{"compound": "cleavage of the Si–Ge bond by aqueous OH⁻ in the SiH2(GeH3)-GeH3 cluster model of SiGe", "system": "no added explicit waters, c(etchant) = 1 mol dm⁻³, via an associative pathway", "method": "ωB97M-V/SMD//B3LYP-D4", "remark": "this method missed its lab check; with so few waters the barrier may be far off; ωB97M-V's barriers for Ge and SiGe are far above those from measured etch rates", "free energy of activation ΔG_act (25 °C, max. rise from reactants or any prior minimum) [kJ mol⁻¹]": 27.4, "common logarithm of the transition-state theory (TST) rate per bond per second in 1 molar etchant at 25 °C": 8.0, "dilute-limit log k at 25 °C (k = second-order Eyring rate constant per bond in M⁻¹ s⁻¹)": 8.0}
{"compound": "the aqueous cleavage of the Si-O bond of Si(CH=CH2)(CH3)2-OSiH3 (a cluster model of a silylated oxide or low-k film) by water", "system": "3 further explicit waters, in pure water, direct path with no adduct", "method": "LC-ωPBE-D3(BJ)/SMD//B3LYP-D4", "remark": "this method missed its lab check", "free energy of activation ΔG_act (25 °C, max. rise from reactants or any prior minimum) [kJ mol⁻¹]": 136.9, "log10 of the reaction rate per bond in 1/s from the Eyring equation for pure water at 25 °C": -11.2}
{"compound": "the aqueous cleavage of the Si-O bond of Si(OSiH3)3-OSiH3 (a cluster model of SiO2) by H2PO4⁻", "system": "3 further explicit waters, etchant at 1 mol/L, associative path", "method": "ωB97M-V/SMD//B3LYP-D4", "remark": "this method missed its lab check", "free energy of activation ΔG_act (25 °C, max. rise from reactants or any prior minimum) [kJ mol⁻¹]": 59.7, "common logarithm of the transition-state theory (TST) rate per bond per second in 1 molar etchant at 25 °C": 2.3, "dilute-limit log k at 25 °C (k = second-order Eyring rate constant per bond in M⁻¹ s⁻¹)": 2.3}
{"compound": "the aqueous cleavage of the Si-C bond of SiF3-C(SiH3)3 (a cluster model of SiC or SiCO) by HF", "system": "3 further explicit waters, etchant at 1 mol/L, associative path", "method": "LC-ωPBE-D3(BJ)/SMD//B3LYP-D4", "remark": "this method missed its lab check", "free energy of activation ΔG_act (25 °C, max. rise from reactants or any prior minimum) [kJ mol⁻¹]": 142.9, "common logarithm of the transition-state theory (TST) rate per bond per second in 1 molar etchant at 25 °C": -12.2}